GdPd2Hg (Fm-3m) by r2SCAN meta-GGA => bulk modulus 110 GPa
Rh6Ga3Si (Pmn21) by r2SCAN meta-GGA (remark: the crystal is unstable) => energy to give off solid Ga 1.01 eV per atom